Simulation summary

An ordered monolayer of the carboxylic acid C13H23F3O2 (R-COOH → RCOO* + H*, R = 12,12,12-trifluorododecyl, H* on a surface anion) on bare rutile TiO2(110) (3.49 molecules per nm², 2 per cell) was studied in rev-vdW-DF2 (remark: not checked against measurements; sensitive to the slab's thickness), where its SAM formation energy per molecule vs the unfunctionalized surface and gas-phase precursor (negative if exothermic) equals -2.52 eV and its area-normalized reaction energy with respect to the uncoated substrate and the vapor (negative values favorable) equals -8.8 eV/nm². Within rev-vdW-DF2, an ordered monolayer of the amine C10H6F17N (R-NH2 → RNH2*, R = 1H,1H,2H,2H-perfluorodecyl) on bare TiN(100) (3.74 molecules per nm², 2 per cell) (remark: not checked against measurements) is found to have a SAM formation energy per molecule vs the unfunctionalized surface and gas-phase precursor (negative if exothermic) of -1.52 eV, an area-normalized reaction energy with respect to the uncoated substrate and the vapor (negative values favorable) of -5.7 eV/nm² and a work function of the unfunctionalized surface of 3.18 eV.